First-principles data

| formula | symmetry | theory | remark | formation energy from the elements [eV per atom] |
|---|---|---|---|---|
| InAlO2 | #33 | r2SCAN | - | -2.28 |
| Mg5CdTe3Se3 | #25 | HSE06 | - | -1.04 |
| MgIn2 | #65 | SevenNet-0 (machine-learned potential) | - | -0.05 |
| Ag4SiGeS6 | #8 | PET-OMat-S (machine-learned potential) | - | -0.28 |
| CaLiZrIn | F-43m | PBEsol | - | -0.04 |
| SnCuGe | F-43m | LDA | - | 0.07 |
| CuGa2AsSeS | #20 | PBEsol | - | -0.44 |
| PdPt4Ag4 | #139 | PBEsol | - | 0.02 |
| Ag4Ge2S4TeSe | Cm | PET-OMat-S (machine-learned potential) | - | -0.20 |
| AlGa3Se4Te2 | Cm | r2SCAN | - | -0.64 |
| Ag2InGaO4 | #51 | r2SCAN | - | -1.30 |
| CrCo2In Heusler alloy | - | r2SCAN | - | 0.23 |
| Ta3Nb2CN4 | #187 | r2SCAN-L | - | -1.10 |
| Zn3Al2 | #139 | r2SCAN+rVV10 | doubtful: it includes the strain energy of another functional's geometry | 0.04 |
| Hf2CSb | #194 | MS1 | - | -0.79 |
| Mg2Sn2Se3Te | Cm | PET-OMAD-S (machine-learned potential) | - | -0.74 |
| Hg2OTe | #122 | HSE06 | - | -0.13 |
| Ni7Zn | #225 | HSE06 | - | -0.12 |
| TiTaAl2 | P2/m | PBEsol | - | -0.13 |
| Ti2ZnN | #63 | PBEsol | - | -1.18 |
| WAl | #141 | PET-OMAD-S (machine-learned potential) | - | 0.01 |
| LaAlTa2O8 | #10 | PBEsol | - | -3.00 |
| BaZrS3 (barium zirconium trisulfide) | #167 | PBEsol | - | -1.90 |
| Hf2Ni2Sn | Cmmm | PET-OMat-S (machine-learned potential) | - | -0.55 |